First-principles data

crystal; space group; case; measured; theory; remark; result
gaseous Al(CF3)Cl2; -; name: dichloro(trifluoromethyl)aluminium; -; ωB97X-D3(BJ); -; "Hirshfeld charge of the aluminum atom 0.57 e; CF3 Hirshfeld charge -0.23 e; Hirshfeld charge on each Cl atom -0.17 e"
bare TiN(100) slab; -; "reaction Ru(dmbd)(CO)3 → Ru(CO)3* + dmbd* (Ru(dmbd)(CO)3 = tricarbonyl(2,3-dimethylbutadiene)ruthenium) at a full inhibitor layer of butanethiol (bound by BuSH → C4H9S* + ½ H2; 5.6 per nm²), 1.78 nm² cell"; -; r2SCAN+rVV10; "not checked against measurements; from a constrained structure, not a true saddle; the inhibitors move aside, over an unknown barrier; the reference layer relaxed to a lower form"; "E_TS relative to the separated reactants 5.93 eV; shift of the transition-state energy by the inhibitor, inhibited less uninhibited surface, each at its best site 6.99 eV"
vanadium disilicide (10-11) surface; P6222; outer planes as cut: V/VSi/Si/Si2 at depths of 0.0/0.6/1.1/1.7 Å; VSi2 (P6222): work function 3.2 eV (298 K); RPBE//rev-vdW-DF2; not checked against measurements; vacuum work function 3.56 eV
organosilicate glass (SiCOH) with CH3/Si = 1 (Si22C22O33H66 model); -; one H2 molecule, at one cell's bottleneck, centred 1.32 Å from the nearest atom of the undisturbed glass, closest contact H to H 2.02 Å; -; r2SCAN+rVV10; the glass is a bond-switching model; "jump distance 5.5 angstrom; net displacement of the most displaced host atom in the barrier-crossing event 1.6 angstrom; ΔE‡ for that one hop from the shallower to the deeper site (coarser settings) 0.28 eV; single-jump E_a from the more stable side (coarser settings) 0.35 eV"
wurtzite AlN with Zn on 16.7% of the cation sites and Ti on 16.7% of the cation sites; -; (0001) film at -1% biaxial strain, one quasi-random Al32Zn8Ti8N48 cell; -; GGA-PBEsol; the same calculation in HSE06 missed its lab check; calculated E_g (counting any defect levels) 1.29 eV
Al5Mo; R-3c; Cl on Al's site, the 12c Al site; -; r2SCAN + defect scattering theory; not checked against measurements; "average residual resistivity per at.% over crystal directions, dilute limit 39.9 μΩ cm per at.%; a-axis residual resistivity per atomic percent in the dilute limit 40.9 μΩ cm per at.%; dilute-limit defect resistivity per at.% for current along c 38.0 μΩ cm per at.%"
niobium trialuminide; I4/mmm; D022 structure, in tension along [110], other stresses relaxed; -; RPBE; not checked against measurements; engineering strain corresponding to the ideal tensile strength 20 %
HO2⁻ binding to [Bi(H2O)8]³⁺ in water to give [Bi(H2O2)(OH)(H2O)4]²⁺ with release of 3 H2O; -; ligand, in any protonation state: peroxide; -; LC-ωPBE-D3(BJ)/SMD//B3LYP-D4 with no outer waters; "the same calculation in ωB97M-V/SMD missed its lab check; the method's mean absolute error on like measurements is 8.8 log units"; log K for binding at 25 °C 19.0
non-crystalline Ga2O3; -; "O atom (bonded to 3 Ga; 3.04 Å from the defect) at interstitial H (charge -1; as a hydroxyl; nearest metals Ga at 2.4 Å, Ga at 2.7 Å, Ga at 2.8 Å, Ga at 2.9 Å and Ga at 3.1 Å)"; -; LAK on r2SCAN geometries; "such values missed their lab check; a learned potential made the glass; metals trap two of the electrons, and in HSE06 such forms are almost never as stable as charge +1"; ¹⁷O NMR quadrupolar coupling parameter C_Q 4.72 MHz
hafnium dioxide; P21/c; baddeleyite structure, axes a < b < c, β = 100°, in tension along [100], other stresses relaxed; -; r²SCAN; -; small-strain Young's modulus 243 GPa
4H-silicon carbide; -; In-on-C substitution (In(C)), on the 2b site with 4 Si neighbours at a mean 1.88 Å; -; r2SCAN with HSE06 band edges; "a charge may not be stable; an unsure finite-size correction; the host's gap may be too narrow; this method missed its lab check"; "E(+3/+4) - E_VBM 0.29 eV; E_CBM - E(+3/+4) 2.85 eV"
an isolated pair of neutral Cr and Ag atoms; -; lowest electronic state found, relative to the separate atoms; -; scalar-relativistic r2SCAN; not checked against measurements; "pair interaction energy at an interatomic distance of 0.25 Å 11460.9 eV; pair interaction energy at an interatomic distance of 0.3 Å 7394.0 eV; pair interaction energy at an interatomic distance of 0.35 Å 4969.0 eV; pair interaction energy at an interatomic distance of 0.4 Å 3466.6 eV; pair interaction energy at an interatomic distance of 0.45 Å 2490.7 eV; pair interaction energy at an interatomic distance of 0.5 Å 1839.6 eV"